First-principles data

ReSTe (space group R3m) by r2SCAN+rVV10 -> total density of states (TDOS) at EF 0.875 states/eV per atom, ⟨vF⟩ 3.021 10⁵ m/s
TiMoAl6 (space group P4/mmm), -1% [001] uniaxial strain by DFT-PBE -> total density of states (TDOS) at EF 0.336 states/eV per atom, E_strained − E_unstrained 1.163 meV per atom, uniaxial stress (+ tensile, − compressive) -2.400 GPa
CSi3 (space group P-4m2) by DFT (LDA) -> total density of states (TDOS) at EF 0.116 states/eV per atom
Mg2LiPd3In2 (space group P-4m2) by DFT-PBE -> total density of states (TDOS) at EF 0.338 states/eV per atom
SrZrC4 (space group C2/m) by DFT-PBEsol -> total density of states (TDOS) at EF 0.273 states/eV per atom
NiSi2 (space group I4/mmm) by DFT-PBEsol -> total density of states (TDOS) at EF 0.569 states/eV per atom, ⟨vF⟩ 6.307 10⁵ m/s, E − E_fluorite 380.6 meV per atom
WMoO4 (space group Cmmm), +1.5% [010] uniaxial strain by DFT (r2SCAN) -> total density of states (TDOS) at EF 0.272 states/eV per atom, E_strained − E_unstrained 4.853 meV per atom, uniaxial stress (+ tensile, − compressive) 9.472 GPa
hcp nickel (space group P63/mmc) by DFT (r2SCAN) (remark: doubtful) -> total density of states (TDOS) at EF 1.582 states/eV per atom
SnZnTe2 (space group Pmmn), at 4 GPa by rev-vdW-DF2 -> total density of states (TDOS) at EF 0.344 states/eV per atom
alpha-tin monoxide (space group P4/nmm), biaxial ε∥ = -1.5%, (001) plane by DFT-PBE -> total density of states (TDOS) at EF 0.038 states/eV per atom
Ni2Ag3Cu2Ga (space group Pmmm), biaxial ε∥ = -1%, (001) plane by vdW-DF-cx -> total density of states (TDOS) at EF 0.306 states/eV per atom
CdAuP3 (space group C2/m), biaxial ε∥ = -2%, (010) plane by PBE+D3(BJ) -> total density of states (TDOS) at EF 0.221 states/eV per atom